Simulation summary

When an O atom (bonded to 3 In and 1 Zn; to 3 In without the defect; 3.87 Å from the defect) at interstitial H (charge -1; as H on metal; nearest metals Zn at 1.6 Å, In at 2.0 Å, Zn at 2.7 Å, Zn at 2.8 Å and Zn at 3.1 Å) in amorphous In-Ga-Zn oxide (In:Ga:Zn = 4:2:3) is calculated with HSE06 on r2SCAN geometries (remark: such values missed their lab check; a learned potential made the glass; usually not the lowest form at this charge; includes a lasting rearrangement of the glass), the ¹⁷O quadrupole coupling constant (C_Q) is 4.28 MHz. We ran HSE06 on r2SCAN+rVV10 geometries on B/Lu co-doped zinc-blende AlN (4.17% B and 4.17% Lu, as fractions of cation sites) (zero stress, one Al44B2Lu2N48 special quasirandom structure (SQS)) (remark: not checked against measurements) and found that its relative energy with respect to the wurtzite phase is 58.6 meV per formula unit. We ran BEEF-vdW on rev-vdW-DF2 geometries on an ordered monolayer of the phosphonic acid C11H23O3P (R-PO(OH)2 → RPO3H* + H*, R = undec-10-enyl, H* on a surface anion) on uncoated rutile-phase SnO2(110) (remark: this kind of calculation missed its lab check; sensitive to the slab's thickness; at one density or more, not every molecule is bonded to the surface; at one density or more, protons moved, so the layer isn't quite the equation's product; at one density or more, a proton has passed between the heads, so the equation gives their average form) and found that its surface density that minimises the energy per adsorbed molecule (2.33, 3.11 and 4.66 compared) is 2.33 molecules/nm². When the N primary knock-on atom (PKA) in boron nitride (hexagonal BN structure, bonded to 3 B, 192-atom cell at 0 K, at r2SCAN+rVV10's lattice, kicked about 3° off [-1010], 3° from pointing at a bonded neighbour, on a line that passes 0.1 Å from the B atom 1.4 Å ahead, one trajectory after a recoil of 88.7 eV) is calculated with HSE06 on r2SCAN geometries (remark: not checked against measurements), the excess energy of the relaxed damaged cell over the undamaged cell is 11.18 eV. When the gas-phase reaction Ru(NH2)2F3 + NH3 → Ru(NH2)3F2 + HF is calculated with PW6B95-D3(BJ)//ωB97X-D3(BJ) (remark: the same calculation in ωB97M-V missed its lab check on activation energies), the enthalpy barrier at 298 K with respect to the free reactants on the doublet potential energy surface is 7.0 kJ/mol. When the dissociation of adsorbed CH3CH(CH3)OH into adsorbed CH3CH(CH2)OH and H on F-precovered Ru(0001) (11.8 F atoms per nm²) (surface cell area 1.02 nm²) is calculated with rev-vdW-DF2 (remark: this method missed its lab check on clean surfaces' barriers; the barrier may be too high, as the path starts above the reactants' lowest state; any barrier to entering the layer is left out), the Ea,app (from the gas-phase reactant) is -0.11 eV. When an O atom (bonded to 2 In and 2 Zn; 3.80 Å from the defect) at interstitial H (charge -1; as H on metal; nearest metals In at 1.8 Å, Zn at 2.4 Å, Zn at 2.5 Å, In at 2.8 Å and Zn at 3.0 Å) in amorphous multicomponent oxide with In, Ga and Zn cations in a mole ratio of 2:1:3 is calculated with DFT-r2SCAN (remark: not checked against measurements; a learned potential made the glass; usually not the lowest form at this charge; without the cell's charged background, about 0.2 eV higher per unit of positive charge; with the core hole its sign may differ), the initial-state contribution to the O 1s binding energy shift from the average over O atoms in the defect-free film is -0.36 eV and the change in the atom's initial-state O 1s binding energy on introducing the defect is -0.06 eV. When an O atom (of a hydroxyl; neighbours Ga at 2.02 Å (which has 5 O), In at 2.11 Å (5 O); H at 0.979 Å; 0.98 Å from the defect) at interstitial H (charge -1; as a hydroxyl; nearest metals Ga at 2.4 Å, Ga at 2.5 Å, In at 2.6 Å, Ga at 3.0 Å and Ga at 3.1 Å) in amorphous InGaO_x (In/Ga = 1/5) is calculated with HSE06 ΔSCF on r2SCAN geometries (remark: a learned potential made the glass; metals trap two of the electrons, and in HSE06 such forms are almost never as stable as charge +1; without the cell's charged background, about 0.2 eV higher per unit of positive charge), the O 1s chemical shift in binding energy, referenced to the average of all O sites in the defect-free film is 0.49 eV. We ran PBEsol on rescaled r2SCAN geometries on a free-standing (111) nanofilm (thickness 5 nm) of gold (Fm-3m, No. 225) (21 atomic layers thick, [1-21] transport direction, T = 300 K) (remark: not checked against measurements) and found that its conductance per unit width in the ballistic limit (Fermi energy shifted by -0.2 eV) is 52.8 G₀/nm, its conductance per unit width in the ballistic limit (Fermi energy shifted by -0.1 eV) is 53.1 G₀/nm, its conductance per unit width in the ballistic limit (Fermi energy shifted by +0.1 eV) is 54.3 G₀/nm and its conductance per unit width in the ballistic limit (Fermi energy shifted by +0.2 eV) is 54.7 G₀/nm. When a Cl atom (in Cl3H2NTa; bonded to Ta; accepting 2 H bonds from N; one of 3 alike) of the adsorbed product of the step N-TaCl4* + NH2 → N-TaCl3(NH2)* + Cl (earlier: TaCl5 binds at N-H and loses Cl as HCl) on θ-TaN(0001), with a full layer of NH in the places of the next N (1.12 nm⁻² coverage) is calculated with RPBE ΔSCF on r2SCAN+rVV10 geometries (remark: its lab check passed, but had no case like this; an idealized termination; the slab is probably too thin, so it may be 0.4 eV off; the product may have lower forms), the BE(Cl 2p3/2) relative to the Fermi edge with single-line experimental calibration is 198.83 eV. When an In atom (neighbours O at 2.07, 2.07, 2.08, 2.09 and 2.18 Å; nearest metal Zn at 3.22 Å; 2.63 Å from the defect) at interstitial H (charge +1; as a hydroxyl; nearest metals Zn at 2.4 Å, In at 2.6 Å, In at 2.7 Å, In at 2.7 Å and Zn at 3.0 Å) in amorphous In-Zn oxide (In:Zn = 2:1) is calculated with DFT-r2SCAN (remark: such values missed their lab check, which had only other elements; a learned potential made the glass; includes a lasting rearrangement of the glass), the indium-115 quadrupolar coupling C_Q is 169 MHz and the quadrupolar asymmetry is 0.63. We ran ωB97M-V/C-PCM//B3LYP-D4 on the oxidative attack of aqueous HO2⁻ on the Si–Ge bond of the Si(GeH3)(OH)2–GeH3 cluster model of SiGe (multi-step oxidation in 1 M etchant, no added explicit water molecules) (remark: this method missed its lab check; with so few waters the barrier may be far off; ωB97M-V's barriers for Ge and SiGe are far above those from measured etch rates) and found that its overall free-energy barrier ΔG‡ (25 °C, largest climb from the reactants or any earlier minimum) is 30.0 kJ/mol and its log10 of the per-bond transition state theory rate in s⁻¹ at 25 °C in 1 M etchant is 7.5. We ran HSE06 on r2SCAN geometries on an In atom (bonded to 6 O; 3.57 Å from the defect) at an O vacancy holding one H (charge +1; as H on metal; the missing O was bonded to 2 In, 1 Ga and 1 Zn; nearest metals Ga at 1.6 Å, Zn at 2.1 Å, In at 2.4 Å, In at 2.5 Å and Ga at 3.2 Å) in amorphous multicomponent oxide with In, Ga and Zn cations in a mole ratio of 4:1:1 (remark: such values missed their lab check, which had only other elements; a learned potential made the glass) and found that its indium-115 quadrupolar coupling C_Q is -172 MHz. When antipolar orthorhombic (Pbca) Hf0.5Zr0.5O2 doped with 12.5 cat.% Ce (on a (001) polar-phase template at -2% epitaxial strain, in its own energetically favored orientation, one Hf14Zr14Ce4O64 quasirandom configuration) is calculated with HSE06 on r2SCAN+rVV10 geometries (remark: not checked against measurements), the calculated energy gap (counting any defect levels) is 4.0 eV. When one impact of a neutral 50 eV Ar atom on bare Cu(100) surface (0° off-normal, 0 K slab, initial line of flight 0.95 and 1.75 Å from two Cu atoms of the top layer, depth z positive into the slab from the outermost host atom) is calculated with r2SCAN molecular dynamics (remark: one trajectory, not a mean), the Ek(slab) after 373.1 fs is 8.32 eV and the Ek(slab) after 627.8 fs is 7.25 eV. When Al on La's site next to a vacancy of O in hexagonal La2O3 (P-3m1) (charge 0, at a 4-fold site of O, C1 but nearly Cs symmetry, local vibrational mode: the 2nd highest of 2) is calculated with DFT-r2SCAN (remark: its lab check passed, but had no case like this; may lie within the host's longitudinal optical band), the harmonic vibrational wavenumber is 579 cm-1 and the harmonic LVM frequency with one ¹⁶O located 1.85 Å from the defect Al replaced by ¹⁸O is 566 cm-1. When the etch step (*As)(*Br)GaBr2 → the surface without it + GaBr3(g) (GaBr3 leaving; once the site has reacted with 3 Br2) on pristine In0.5Ga0.5As(110) (1.46 nm² surface cell) is calculated with r2SCAN+rVV10 (remark: not checked against measurements; the alloy is an ordered stand-in), the rxn energy (to sep. products) is 1.12 eV. We ran DFT-r2SCAN on an O atom (bonded to 3 In and 1 Ga; 2.70 Å from the defect) at an O vacancy with one H 2.3 Å away (charge -1; as H on metal; the missing O was bonded to 4 In; the metals nearest to the vacant site are Ga at 1.6 Å, In at 2.2 Å, In at 2.3 Å, In at 2.6 Å and In at 3.7 Å) in amorphous InGaO_x (In/Ga = 3/1) (remark: such values missed their lab check; a learned potential made the glass; it may ionize in a larger cell; metals trap two of the electrons, and in HSE06 such forms are almost never as stable as charge +1) and found that its ¹⁷O quadrupole coupling constant (C_Q) is 3.57 MHz and its quadrupolar asymmetry is 0.67. We ran PBE0-D3(BJ)//ωB97X-D3(BJ) on the gas-phase reaction SiBr4 + (CH3)2NNH2 → SiBr3NHN(CH3)2 + HBr (remark: the same calculation in ωB97M-V missed its lab check on activation energies; part of the path wasn't followed, so the barrier may be higher) and found that its enthalpy of the singlet transition state relative to the separated reactants at 298 K is 44.1 kJ/mol. When the carbon–calcium complex (C_{O}–Ca_{Ga}) in beta-gallium(III) oxide (C2/m, No. 12) (charge 0, spin 1/2, on the O site with 3 Ga at a mean 1.91 Å and the Ga site with 6 O at a mean 2.00 Å, about C1 symmetry, nucleus: O with 1 C at 1.42 Å and 2 Ga at 1.91 to 2.18 Å, 1.42 Å from the atom with the most spin) is calculated with PBEsol on HSE06 geometries, the isotropic hyperfine interaction with the oxygen-17 nucleus is -7.88 MHz, the ¹⁷O anisotropic hfi parameter (A∥ − a)/2 is -24.6 MHz, the CQ(¹⁷O) is -6.87 MHz and the local spin population from Voronoi analysis is 0.144 electrons. When [Au(C2H4NO2)(OH)(H2O)]⁺ dissolved in water (square planar, singlet, ligand bound by 1 amine N and 1 carboxyl O; ligand, in any protonation state: glycinate) is calculated with ωB97M-V/SMD//B3LYP-D4 with no outer waters, the partial charge on Au from IAO population analysis is 1.47 e, the glycinate group charge from IAO analysis is -0.21 e, the net IAO charge on coordinated hydroxide is -0.50 e, the intrinsic atomic orbital (IAO) charge of the aqua ligand is 0.24 e and the IAO charge on the most positive H is 0.465 e. When an O atom (bonded to 4 In at 2.12 to 2.28 Å) (the lower in coupling of 2 such) in In2O3 (amorphous) (defect-free, melt-quenched sample 7) is calculated with HSE06 on r2SCAN geometries (remark: such values missed their lab check; a learned potential made the glass), the ¹⁷O quadrupole coupling constant (C_Q) is 1.62 MHz. We ran DFT-HSE06 on the chlorine–yttrium complex (Cl_{O}–Y_{Zr}) in m-zirconium dioxide (charge -1, spin 1/2, on the O site with 3 Zr at a mean 2.09 Å, about C1 symmetry, nucleus: Cl with 2 Zr at 2.44 to 2.46 Å, 3 O at 2.62 to 2.75 Å and 1 Y at 2.67 Å, part of the defect, 2.46 Å from the atom with the most spin) (remark: the isotropic part lacks core polarization; in a test radical the isotropic part was over 25% off the all-electron value) and found that its smallest-magnitude principal value of the ³⁵Cl hyperfine tensor is -1.98 MHz, its ³⁵Cl HFC tensor principal component (intermediate in magnitude) is -2.61 MHz and its largest-magnitude principal component of A(³⁵Cl) is -3.44 MHz. When the aluminum–hydrogen complex (Al_{Si}–H_{i}) in zircon (ZrSiO4) (charge +1, spin 1/2, about C1 symmetry, nucleus: O with 1 Si at 1.63 Å and 2 Zr at 2.12 to 2.33 Å, 2.85 Å from the atom with the most spin) is calculated with DD-PBE0 on HSE06 geometries, the isotropic hyperfine interaction with the oxygen-17 nucleus is -3.96 MHz, the ¹⁷O anisotropic hfi parameter (A∥ − a)/2 is -4.17 MHz and the local spin population from Voronoi analysis is 0.021 electrons.